Simulation summary

When a C atom (in C5H5Ru; bonded to H, 2 C and Ru; one of 5 alike) of the adsorbed product of the step O-H* + RuCp2 → O-Ru(C5H5)* + CpH on hydroxylated α-Al2O3(0001) (15.3 bridging OH/nm²) (surface coverage 0.73 nm⁻²) is calculated with r2SCAN on r2SCAN+rVV10 geometries (remark: the product may have lower forms), the highest minus lowest initial-state C 1s core-level shift (CLS) among like atoms is 0.25 eV.